With DFT (PBEsol), we obtain for a Li4NF(001) slab (space group I41/a, tetragonal) (4.9 Å slab) a conduction band minimum below the vacuum level of 1.71 eV. Calculations on a Ge4SSeTe2(010) slab (space group Cm, monoclinic) (10.0 Å slab) with r2SCAN meta-GGA yield a conduction band minimum below the vacuum level of 4.08 eV. Calculations on Si substituting for C in a sheet of C (1 in 32) with HSE06 hybrid DFT (remark: doubtful) yield a conduction band minimum below the vacuum level of 4.36 eV. Calculations on a Li2CsCl3(110) slab (space group Cmcm, orthorhombic) (21.9 Å slab) with MS2 yield a conduction band minimum below the vacuum level of 1.08 eV. Calculations on an AlGaN2(11-20) slab (space group P3m1, trigonal) (9.4 Å slab) with DFT-LDA yield a conduction band minimum below the vacuum level of 3.66 eV. Calculations on a sheet of HfZrS2Se2 (space group C2/m) (1 layer) with optB86b-vdW yield a conduction band minimum below the vacuum level of 5.42 eV. With HSE06@PBE, we obtain for a ZrHfO4(010) slab (space group Pmmn, orthorhombic) (7.1 Å slab) a conduction band minimum below the vacuum level of 1.60 eV. With DFT (PBEsol), we obtain for an α-cristobalite GeO2(100) slab (space group P41212, tetragonal) (5.0 Å slab) a conduction band minimum below the vacuum level of 5.01 eV. Calculations on a B1 YN(001) slab (7.3 Å slab) with HSE06@PBE yield a conduction band minimum below the vacuum level of 2.45 eV. Calculations on a nanosheet of In3TeSeS (space group Cm, monoclinic) (2 monolayers) with DFT-LDA yield a conduction band minimum below the vacuum level of 4.77 eV. Calculations on a Sn4C3Ge(11-20) slab (space group P3m1, trigonal) (3.8 Å slab) with DFT (PBE) yield a conduction band minimum below the vacuum level of 4.13 eV. With DFT (PBE), we obtain for an orthorhombic MgGeN2(100) slab (11.1 Å slab) a conduction band minimum below the vacuum level of 3.55 eV. With r2SCAN meta-GGA, we obtain for the (111) surface of CaCl2 (space group Fm-3m) (7.6 Å film) a conduction band minimum below the vacuum level of 1.83 eV. Calculations on an anatase-type SnO2(001) slab (20.8 Å slab) with LAK yield a conduction band minimum below the vacuum level of 6.24 eV. When SnO2 (P42/mnm) is measured, the electron affinity is 4.9 eV. With DFT (PBE), we obtain for a monoclinic Ag2CO3(001) slab (14.8 Å slab) a conduction band minimum below the vacuum level of 5.42 eV. With DFT-LDA, we obtain for a sheet of Pt2SSe3 (space group Pm) (2 layers) (remark: doubtful) a conduction band minimum below the vacuum level of 5.17 eV. Calculations on a nanosheet of Bi3SbTe6 (space group Cm, monoclinic) (1 ML) with r2SCAN+D4 (remark: doubtful) yield a conduction band minimum below the vacuum level of 4.32 eV. With DFT (PBEsol), we obtain for the (11-20) surface of LiGaTe2 (space group R3m) (4.3 Å film) a conduction band minimum below the vacuum level of 3.72 eV. Calculations on a GeSi5(100) slab (space group Imm2, orthorhombic) (7.8 Å film with H-terminated surfaces) with DFT (PBEsol) yield a conduction band minimum below the vacuum level of 3.41 eV. With PBEsol+D3(BJ), we obtain for a nanosheet of CdCl2 (space group R-3m, rhombohedral) (4 monolayers) a conduction band minimum below the vacuum level of 4.40 eV. With HSE03, we obtain for the (11-20) surface of InGaSb2 (space group P3m1) (6.7 Å film) a conduction band minimum below the vacuum level of 4.31 eV. With DFT-LDA, we obtain for the (001) surface of baddeleyite-type TiO2 (space group P21/c) (10.0 Å film) a conduction band minimum below the vacuum level of 5.35 eV. In experiments on TiO2 (rutile, P42/mnm), the electron affinity is 4 eV (single crystal, derived from Au barrier height, assuming effective mass 9 m0, Au Schottky barrier). With PBE+D3(BJ), we obtain for a nanosheet of WSSe (space group P-3m1, trigonal) (3 monolayers) (remark: doubtful) a conduction band minimum below the vacuum level of 4.28 eV. With rVV10, we obtain for a nanosheet of SnO (space group Pmn21, orthorhombic) (3 monolayers) a conduction band minimum below the vacuum level of 3.34 eV. Experiment gives SnO (P4/nmm) an electron affinity of 3.8 eV (printed film about 4 nm thick, UPS).